Compound; Case; Method; Remark; Result
reaction Ru(chd)* + O* → Ru* + cyclo[CH(O)CH2CH2CHCHCH]* on Ru(10-11); chd: 1,3-cyclohexadiene; optB88-vdW//rev-vdW-DF2; this method puts whole depositions too far uphill; surface reaction energy ΔE, each adsorbate in its own cell 0.82 eV
reaction Ni(tmeda)Cl2* + SiI3* → Ni(tmeda)Cl* + SiClI3* on Ni-terminated δ-Ni2Si(100) (axes b < a < c); tmeda: tetramethylethylenediamine; rev-vdW-DF2; this method puts whole depositions too far uphill; surface reaction energy ΔE, each adsorbate in its own cell 0.10 eV
elementary step Ta(NH2)I2* → Ta(NH2)I* + I* on the N-terminated (10-11) surface of ε-phase TaN; -; RPBE//rev-vdW-DF2; this method puts whole depositions too far uphill; surface reaction energy ΔE, each adsorbate in its own cell -0.58 eV
scission of surface-bound CH3C(N)NC(CH)O into surface-bound CH3C(N)N and CHCO on Cu(111); -; rev-vdW-DF2; not checked against measurements; surface reaction energy ΔE, each adsorbate in its own cell 0.75 eV
Mo(N(CH3)2)3(ad) → Mo(N(CH3)2)2(ad) + N(CH3)2(ad) on Mo3Si(110) (Si-terminated); -; r²SCAN+rVV10//rev-vdW-DF2; this method puts whole depositions too far uphill; surface reaction energy ΔE, each adsorbate in its own cell -0.50 eV
OH-terminated amorphous SiO2 (4.1 OH nm⁻²); "reaction O-[C4H12NSi]* + Ti(NMe2)4 → O-Ti(NMe2)3* + [C4H12NSi]NMe2 (Ti(NMe2)4 = tetrakis(dimethylamido)titanium) at a full inhibitor layer of bis(dimethylamino)dimethylsilane (bound by SiMe2(NMe2)2 + H* → SiC4H12N* + C2H7N; 2.1 per nm²), supercell area of 1.45 nm²"; optB88-vdW//r²SCAN+rVV10; "not checked against measurements; one patch of a glass that a learned potential made; the slab has a lower form"; "ΔE, separated reactants → adsorbed products 0.30 eV; energy of the separated products relative to the separated reactants -0.26 eV"
clean molybdenum (110) surface; "reaction Mo(C6H6)2 → C12H11Mo* + H* (by C-H scission) at a full inhibitor layer of acetic acid (bound by AcOH → C2H3O* + O* + ½ H2; 3.9 per nm²), supercell area of 1.54 nm²"; rev-vdW-DF2//r²SCAN+rVV10; "not checked against measurements; a structure isn't fully relaxed"; ΔE, separated reactants → adsorbed products 0.99 eV
*CCH2CHC → *CCHCHC + *H over Ir(211); -; optB88-vdW//rev-vdW-DF2; not checked against measurements; surface reaction energy ΔE, each adsorbate in its own cell -0.15 eV
reaction RuF5* + H* → RuF4* + HF* on Ru/Si-terminated CsCl-type RuSi(110); -; optB88-vdW//rev-vdW-DF2; this method puts whole depositions too far uphill; surface reaction energy ΔE, each adsorbate in its own cell 0.20 eV
elementary step SiHF2* → SiF2* + H* at the Ni/Si-terminated (111) surface of NiSi; -; optB88-vdW//rev-vdW-DF2; not checked against measurements; surface reaction energy ΔE, each adsorbate in its own cell -0.47 eV
the reaction cyclo[C(CH3)(O)CHCHCHCH]* → (MeCp)* + O* on Rh(211); -; optB88-vdW//rev-vdW-DF2; not checked against measurements; surface reaction energy ΔE, each adsorbate in its own cell -0.92 eV
amorphous Al2O3 with 7.2 OH per nm²; "reaction [C2H3O2]* + Mo(MeCp)(CO)2(NO) → [C2H3O2]Mo(MeCp)(CO)(NO)* + CO (Mo(MeCp)(CO)2(NO) = dicarbonyl(methylcyclopentadienyl)(nitrosyl)molybdenum) at a full inhibitor layer of acetic acid (bound by AcOH + OH* → C2H3O2* + H2O; 5.4 per nm²), less one molecule per cell,, 1.11 nm² cell"; optB88-vdW//r²SCAN+rVV10; "not checked against measurements; one patch of a glass that a learned potential made; the reference layer relaxed to a lower form; the slab has a lower form"; "ΔE, separated reactants → adsorbed products 0.19 eV; energy of the separated products relative to the separated reactants 0.45 eV"